Simulation summary

## thermal atomic layer deposition of molybdenum on the Mo(321) surface using CpMo(CO)2(η³-C3H5) followed by O2 and then H2, doses: 10 Pa for 2 s then 100 Pa for 10 s then 100 Pa for 10 s, with 5 s purges
a mean-field microkinetic model on optB88-vdW//rev-vdW-DF2 (worse than guessing on published processes) results
remark: this model missed its lab check; every site acts as a step edge in the model; the precursor already loosens a ligand as it lands; the model has no sink for the precursor's carbon, so any that stays limits growth; saturation is unsure, as dense layers rebuild the surface; no growth of Mo, with solid MoO2 favoured; that may be false, as this functional puts deposition too far uphill
net Mo deposition per ALD cycle at 100 °C: 0.00 atoms/nm²